## the reaction Ni(CH2CHCH2)Cp(g) + 4 N2H4(g) → Ni(s) + 8 HCN(g) + 9 H2(g)
r²SCAN+rVV10//rev-vdW-DF2 results
remark: this method missed its lab check, putting depositions too far uphill
electronic energy of reaction: 9.58 eV
reaction free energy at 200 °C with each gas at 1 bar: -0.80 eV
reaction free energy at 300 °C with each gas at 1 bar: -2.46 eV
reaction free energy at 400 °C with each gas at 1 bar: -4.15 eV

## reaction 5 Ti(CH3CH(CH3)O)4(g) + 3 SiH4(g) → Ti5Si3(s) + 20 CH3C(CH3)O(g) + 16 H2(g)
rev-vdW-DF2 results
remark: this method missed its lab check, putting depositions too far uphill
electronic energy of reaction: 29.32 eV
reaction free energy at 200 °C with each gas at 1 bar: 5.48 eV
reaction free energy at 300 °C with each gas at 1 bar: 1.28 eV
reaction free energy at 400 °C with each gas at 1 bar: -2.93 eV

## the reaction Ru(EtCp)2(g) + 31/2 O2(g) → Ru(s) + 14 CO2(g) + 6 H2(g) + 3 H2O(g)
optB88-vdW//rev-vdW-DF2 results
remark: this method missed its lab check, putting depositions too far uphill
electronic energy of reaction: -61.84 eV
reaction free energy at 200 °C with each gas at 1 bar: -66.11 eV
reaction free energy at 300 °C with each gas at 1 bar: -66.85 eV
reaction free energy at 400 °C with each gas at 1 bar: -67.62 eV

## reaction Mo(CH2CHCH2)Cp(CO)2(g) + 14/3 O3(g) → Mo(s) + 6 CO2(g) + 4 CO(g) + 5 H2(g)
RPBE//rev-vdW-DF2 results
remark: this method missed its lab check, putting depositions too far uphill
electronic energy of reaction: -30.69 eV
reaction free energy at 200 °C with each gas at 1 bar: -37.54 eV
reaction free energy at 300 °C with each gas at 1 bar: -38.79 eV
reaction free energy at 400 °C with each gas at 1 bar: -40.03 eV

## reaction Co(CH2CHCH2)(CO)3(g) + 2 SiH3N(CH3)2(g) → CoSi2(s) + CH3CHCH2(g) + 2 CH3NCH2(g) + 3 CO(g) + 7/2 H2(g)
optB88-vdW//rev-vdW-DF2 results
remark: this method missed its lab check, putting depositions too far uphill
electronic energy of reaction: 3.43 eV
reaction free energy at 200 °C with each gas at 1 bar: -1.18 eV
reaction free energy at 300 °C with each gas at 1 bar: -2.03 eV
reaction free energy at 400 °C with each gas at 1 bar: -2.87 eV

## reaction Sc(Me-amd)3(g) + 13/2 Si2Cl6(g) → ScSi(s) + 12 SiCl2(g) + 3 C2H2(g) + 6 HCN(g) + 15 HCl(g), Me-amd: N,N'-dimethylacetamidinate
r²SCAN+rVV10//rev-vdW-DF2 results
remark: this method missed its lab check, putting depositions too far uphill
electronic energy of reaction: 55.70 eV
reaction free energy at 200 °C with each gas at 1 bar: 31.50 eV
reaction free energy at 300 °C with each gas at 1 bar: 27.12 eV
reaction free energy at 400 °C with each gas at 1 bar: 22.75 eV

## reaction Zr(N(CH3)2)3Cp(g) + 9/2 SiH2Cl2(g) → ZrSi2(s) + 3 CH3NCH2(g) + 5/2 SiCl2(g) + 5/2 C2H4(g) + 3/2 H2(g) + 4 HCl(g)
RPBE//rev-vdW-DF2 results
remark: this method missed its lab check, putting depositions too far uphill
electronic energy of reaction: 8.91 eV
reaction free energy at 200 °C with each gas at 1 bar: 2.91 eV
reaction free energy at 300 °C with each gas at 1 bar: 1.75 eV
reaction free energy at 400 °C with each gas at 1 bar: 0.60 eV

## the reaction Co(acac)2(g) + 1.269 Al(CH3)3(g) → Co(s) + 1.269 Al(acac)(CH3)2(g) + 0.6538 CHCCHCO(g) + 0.4038 CO2(g) + 1.904 CH4(g), acac: acetylacetonate
r²SCAN+rVV10//rev-vdW-DF2 results
remark: this method missed its lab check, putting depositions too far uphill
electronic energy of reaction: -1.18 eV
reaction free energy at 200 °C with each gas at 1 bar: -2.60 eV
reaction free energy at 300 °C with each gas at 1 bar: -2.87 eV
reaction free energy at 400 °C with each gas at 1 bar: -3.14 eV